| formula | symmetry | method | remark | E_mix (ref. ZnIn2O4 and CdIn2O4, both Fd-3m) [meV/atom] |
|---|---|---|---|---|
| ordered Zn0.5Cd0.5In2O4 | F-43m, No. 216 | DFT (LDA) | doubtful: it includes the strain energy of another functional's geometry | 11.06 |